First-principles data

According to HSE06+D3, CuAgBaTe2 (space group Pnma) has a cell volume per atom of 26.4 Å^3/atom.
At the r2SCAN+rVV10 level, Tl3KCl4(100) surface (space group Im-3m) shows a surface energy per unit area of 0.41 J/m^2.